Calculated properties

- monoclinic TaGeSi [Cm]: DFT (PBEsol) D(E) averaged from about 0.4 eV below to about 0.4 eV above E_F 0.284 states/eV per atom
- cubic Laves phase Au2Na, point defect V_Na^{×}, 24-atom cell: r²SCAN+D3(BJ) D(E) averaged from about 0.4 eV below to about 0.4 eV above E_F 0.248 states/eV per atom
- cubic Li4Ga4SiGe3 [P-43m]: DFT (PBEsol) D(E) averaged from about 0.4 eV below to about 0.4 eV above E_F 0.058 states/eV per atom, Voigt–Reuss–Hill shear modulus 39.71 GPa, Hill-averaged Young's modulus 96.75 GPa, max. Γ phonon freq. (computed cell) 338.1 cm^-1, ΔE_mix vs. F-43m LiGaSi and F-43m LiGaGe 1.414 meV atom⁻¹, Poisson's ratio from the Hill-averaged bulk and shear moduli 0.218
- tetragonal PtCuTeS [I-4m2]: LAK D(E) averaged from about 0.4 eV below to about 0.4 eV above E_F 0.491 states/eV per atom
- HfTa2MoW2C6 [Pm]: DFT (PBEsol) D(E) averaged from about 0.4 eV below to about 0.4 eV above E_F 0.378 states/eV per atom
- hexagonal CsTiBr3 [P63/mmc]: DFT (PBE) (remark: doubtful) D(E) averaged from about 0.4 eV below to about 0.4 eV above E_F 0.583 states/eV per atom, degree of spin polarisation around E_F 77.02 %
- HfZr4N5 [R-3m], B substituting for N (site 3 of 3), 20% B: DFT (PBE) D(E) averaged from about 0.4 eV below to about 0.4 eV above E_F 0.342 states/eV per atom
- trigonal NbWS3Se [P3m1], point defect V_Nb^{×}, 24-atom cell: rev-vdW-DF2 D(E) averaged from about 0.4 eV below to about 0.4 eV above E_F 0.325 states/eV per atom
- rhombohedral Ti5Nb2C3N4 [R3m], point defect O_N (site 4 of 4), 25% O: DFT (PBE) D(E) averaged from about 0.4 eV below to about 0.4 eV above E_F 0.377 states/eV per atom
- hcp zirconium: DFT (PBEsol) D(E) averaged from about 0.4 eV below to about 0.4 eV above E_F 1.170 states/eV per atom
- monoclinic Sn2Si3C4Ge [Cm], point defect B_C (site 4 of 4), 1 in 12: DFT (PBEsol) D(E) averaged from about 0.4 eV below to about 0.4 eV above E_F 0.096 states/eV per atom
- hexagonal KNi2In9 [P6/mmm]: DFT (LDA) D(E) averaged from about 0.4 eV below to about 0.4 eV above E_F 0.326 states/eV per atom
- tetragonal Mo3Ir [P42/mmc], point defect W_Mo (site 2 of 2), under -1.2% of biaxial strain in the (001) plane, 1 in 24: RPBE D(E) averaged from about 0.4 eV below to about 0.4 eV above E_F 1.045 states/eV per atom
- cubic V6CoNi [Pm-3]: LAK D(E) averaged from about 0.4 eV below to about 0.4 eV above E_F 0.946 states/eV per atom
- trigonal MoTaS2Se2 [P3m1]: PBE+D3(BJ) D(E) averaged from about 0.4 eV below to about 0.4 eV above E_F 0.354 states/eV per atom
- trigonal Ni2CuInSb [P3m1], point defect In_Sb^{×}, 30-atom cell: DFT (PBEsol) D(E) averaged from about 0.4 eV below to about 0.4 eV above E_F 0.425 states/eV per atom